Calculated properties

With HSE06 on r2SCAN geometries, we obtain for an O atom (bonded to 2 Ga and 1 Zn; 2.72 Å from the defect) at an O vacancy (charge +2; the missing O was bonded to 1 In, 2 Ga and 1 Zn; nearest metals Ga at 2.1 Å, Ga at 2.2 Å, In at 2.5 Å, Zn at 2.8 Å and Ga at 3.7 Å) in amorphous InGaZnO4 of low density (5.53 g/cm³) (remark: such values missed their lab check; a learned potential made the glass) a ¹⁷O quadrupole coupling C_Q (eQV_zz/h) of 5.27 MHz.